Computed values

With DFT-r2SCAN, we obtain for monoclinic Na3Y2RhO6 (space group C2/m, #12) an electron effective mass of 2.50 m_e.
Calculations on orthorhombic V2O2(AsO4) (space group P2_12_12_1, #19) with r²SCAN+U yield an electron effective mass of 5.50 m_e.
With DFT-r2SCAN, we obtain for Rb2LiCu3F12 (space group R-3m) an electron effective mass of 16.00 m_e.
With DFT-r2SCAN, we obtain for monoclinic BaPtO3 (space group C2/m, #12) an electron effective mass of 1.30 m_e.